Simulation summary

amorphous Ga2O3, Ga atom (bonded to 4 O at 1.82 to 1.86 Å), defect-free, quenched sample 7 by r2SCAN with semicore states (remark: such values missed their lab check; a learned potential made the glass; the sign means little, as η is near 1) -> gallium-71 quadrupolar coupling C_Q 12.0 MHz